First-principles data

At the r²SCAN+SOC level, YSbS3 [P21/m] (remark: doubtful) shows an electron band mass of 0.85 m0.